DFT results

Calculations on SrMn2F6 in P-31m, no. 162 with r2SCANh yield a volume of 15.1 Å³ per atom.

With r²SCAN, we obtain for AlTaO4 in Pbcn a shear modulus of 145 GPa and a Young's modulus of 367 GPa.

Calculations on MgIr2Al in Fm-3m, no. 225 with r²SCAN yield a shear modulus of 120 GPa and a Young's modulus of 302 GPa.

With r²SCAN, we obtain for GaTi4N3H2 in P63/mmc (no spin) a density of 5.50 g/cm³, a cohesive energy of 5.25 eV/atom and a states at Fermi level of 0.292 per eV per atom.

With r²SCAN, we obtain for UHf2N4 in Cmcm a formation energy of -1.85 eV per atom.

With r2SCAN+rVV10, we obtain for the (011) facet of HfAsSe in Immm, no. 71 a work function of 5.06 eV.

With r2SCAN+U+rVV10, we obtain for the (10-1) surface of CoP2O6 in C2/c a surface energy of 0.91 J/m².

Calculations on LiCaZn2Ge2 in P-3m1 with r²SCAN yield a formation energy of -0.43 eV per atom.

With r²SCAN, we obtain for the (11-20) facet of Ca9Si5 in P63/m, no. 176 (remark: on (11−20), C next to Ca, H to Ca and Si) a barrier to splitting adsorbed CH4 in r2SCAN of 0.68 eV, a barrier to splitting gaseous CH4 in r2SCAN of 0.524 eV, an energy of CH4's fragments side by side in r2SCAN of -0.58 eV and a transition-state energy for splitting CH4 in r2SCAN of 0.52 eV.

With r²SCAN, we obtain for the (221) facet of CoIr3 in Pm-3m, no. 221 a surface energy of 2.62 J/m².

With r²SCAN, we obtain for Lu17Al6ZrO36 in P1, no. 1 a formation energy of -3.67 eV per atom.

Calculations on Na5YO4 in Pbca, no. 61 with r2SCAN+rVV10 yield a shear modulus of 26 GPa and a Young's modulus of 66 GPa.